Calculated properties

formula, case, functional, remark, result
reaction Ir(C2H4)2(Cp)* + O* → Ir(cyclo[CCHCHCHCH])(C2H4)2* + OH* on Ir(211), -, harmonic transition-state theory on RPBE//rev-vdW-DF2, -, "common logarithm of the rate constant of the forward reaction in s⁻¹ per site, at 200 °C and unit coverages 7.5; common logarithm of the rate constant of the forward reaction in s⁻¹ per site, at 300 °C and unit coverages 8.6; common logarithm of the rate constant of the forward reaction in s⁻¹ per site, at 400 °C and unit coverages 9.4; log10 of the reverse reaction rate per site in s⁻¹ at unit coverages and 300 °C -9.5"
SiH4* → SiH3* + H* on Ru(0001) precovered with 11.8 Si/nm², cell cross-section 1.02 nm^2, harmonic transition-state theory on optB88-vdW//rev-vdW-DF2, the same calculation in rev-vdW-DF2 missed its lab check on clean surfaces' barriers; an adsorbed state may be short-lived; the layer has a lower arrangement that the search missed, log10(k_f/s⁻¹) at 200 °C 8.8; log10(k_f/s⁻¹) at 300 °C 9.3; log10(k_f/s⁻¹) at 400 °C 9.6